HSE06 gives the H interstitial in Aurivillius-phase SBT in No. 36 a transition level above valence band (+1/0) of 3.77 eV and a transition level below conduction band (+1/0) of 0.00 eV.
r2SCAN with HSE06 band edges gives the H interstitial in HgMg2S3 in No. 43 a unpaired electrons (charge +1) of 0.00, a unpaired electrons (charge 0) of 1 and a unpaired electrons (charge -1) of 0.00.
DD-RSH-CAM gives a N substitutional on O in Al2Ca4Si2O11 in No. 5 (Wyckoff site 4c, atomic coordinates 0.02, 0.79, 0.75) a transition level above valence band (+1/0) of 1.87 eV, a transition level below conduction band (+1/0) of 6.51 eV, a transition level above valence band (0/-1) of 3.06 eV and a transition level below conduction band (0/-1) of 5.32 eV.
HSE06 predicts that the random-alloy phase of SnxS1−xO2 (x = 0.929) in No. 136 has a calculated band gap of 2.16 eV.
r2SCAN with HSE06 band edges predicts that a Fe substitutional on Cu in Al2GaCu3Se6 in No. 5 (Wyckoff position 2a (0, 0, 0)) has an emission width at 300 K (hole capture at charge 0) of 0.22 eV.
PBE0 predicts that a defect pair of a Ge substitutional on In and a C substitutional on O in bixbyite indium sesquioxide has a binding energy (positive if they attract) (C_O(+2) + Ge_In(+1) → C_O–Ge_In(+3)) of 1.02 eV.
HSE06 predicts that the (001) facet of WSc2O6 in No. 136 (top layer Sc, then 2 O, from the bulk band edges) has an ionization energy of 5.37 eV.
DD-RSH-CAM gives interstitial H in Cd4SeS3 in Pmn21 a transition level above valence band (+1/-1) of 2.36 eV and a transition level below conduction band (+1/-1) of 0.25 eV.
r2SCAN with HSE06 band edges gives Li on Sr's site in Sr6TiO8 in Fm-3m a unpaired electrons (charge +1) of 0.00, a unpaired electrons (charge 0) of 1 and a unpaired electrons (charge -1) of 0.00.
r2SCAN with HSE06 band edges predicts that the Al vacancy in olivine-type magnesium thioaluminate (Wyckoff position 4a (0, 0, 0)) has an emission width at 300 K (electron capture at charge -2) of 0.42 eV.
r²SCAN gives double perovskite MoZnSr2O6 in No. 87 a formation energy of -2.59 eV/atom.
r2SCAN+U predicts that rhombohedral cobalt hexafluorozirconate in No. 148 has an energy above hull of 21 meV/atom and a density of 3.64 g/cm³.